DFT results

- monoclinic AsP [C2/m, #12], 2D sheet, 2-layer slab: DFT (PBEsol) VBM depth below vacuum 5.22 eV